First-principles data

crystal  symmetry  case  theory  median velocity of phonons carrying heat along the worst-conducting direction [km s⁻¹]  median phonon scattering time for heat-carrying modes in the direction of poorest heat conduction [ps]
FGeO3P  P21/c  evaluated at temperature T = 300 K  r2SCAN+rVV10  1.5  7.5